{"compound": "Ta4SeP", "system": "freestanding sheet", "method": "GGA-PBEsol", "remark": "doubtful", "work function [eV]": 3.9}
{"compound": "Cs2YAgF6", "space_group": "Fm-3m, No. 225", "method": "PET-MAD-S 1.6 (machine-learned potential)", "volume [Å³/atom]": 20}
{"compound": "Co5Pd3Ga2Ge2", "space_group": "Pmm2, No. 25", "system": "pressure: 4.5 GPa", "method": "MACE-MPA-0 (machine-learned potential)", "volume [Å³/atom]": 13}
{"compound": "CoPd3GeSi3", "space_group": "Pm, No. 6", "system": "+2% isotropic strain within the (001) plane", "method": "GGA-PBE", "calculated band gap [eV]": 0.0}
{"compound": "HfMoN2", "space_group": "P-6m2, No. 187", "system": "(11-20) plane strained biaxially by +1.5%, remaining dimensions unchanged", "method": "GGA-PBEsol", "density of states within about 0.2 eV of the Fermi level [states/eV per atom]": 0.625, "energy relative to the unstrained cell [meV/atom]": 9.754, "mean in-plane stress, positive in tension [GPa]": 10.06}
{"compound": "NbSi5C3Ge3", "space_group": "P3m1", "system": "+1.2% biaxial strain in the (0001) plane", "method": "GGA-PBE", "strain normal to the (0001) plane [%]": -0.969}
{"compound": "Ag3AsS3", "space_group": "C2/c", "system": "-2% uniaxial strain along [001]", "method": "r²SCAN", "mean electron mass [m_e]": 0.96}
{"compound": "Tl2SnCl6", "space_group": "Fm-3m, No. 225", "system": "pressure: 1 GPa", "method": "LDA (VWN)", "mean electron mass [m_e]": 0.36}
{"compound": "Ti2W5", "space_group": "Fmmm", "system": "+1% uniaxial strain along [100]", "method": "EAM (force field)", "volume [Å³/atom]": 16}
{"compound": "Mn2HfTiO6", "space_group": "R3", "system": "-0.5% biaxial strain in the (0001) plane", "method": "DFT-LDA", "lattice constant a [Å]": 5.101, "lattice constant c [Å]": 14.03, "density [g/cm³]": 6.812, "mean distance to the nearest neighbour [Å]": 1.966, "shortest distance from O to its first shell of neighbours [Å]": 1.913, "longest distance from O to its first shell of neighbours [Å]": 2.206}
{"compound": "TaVN2", "space_group": "P-6m2", "system": "at 3 GPa", "method": "r²SCAN", "lattice constant a [Å]": 2.849, "lattice constant c [Å]": 5.511, "density [g/cm³]": 11.14, "mean distance to the nearest neighbour [Å]": 2.121, "shortest distance from N to its first shell of neighbours [Å]": 2.096, "longest distance from N to its first shell of neighbours [Å]": 2.196}
{"compound": "Sn4SeSTe2", "space_group": "P2/m, No. 10", "method": "MACE-MPA-0 (machine-learned potential)", "shear modulus (Hill average) [GPa]": 20.28, "Young's modulus (Hill average) [GPa]": 52.62, "Poisson's ratio (Hill average)": 0.297, "longitudinal speed of sound in a polycrystal [km/s]": 3.446, "transverse speed of sound in a polycrystal [km/s]": 1.850, "elastic Debye temperature [K]": 199.1}